Compound  System  Method  Remark  Solute segregation energy, referenced to a substitutional site in bulk Mo (negative values favour segregation) [eV]
Ga-doped Σ3 (112)[1-10] symmetric tilt grain boundary in bcc Mo  substitutional at the most compressed Mo site, one solute per 0.73 nm²  r2SCAN  this method missed its lab check  0.07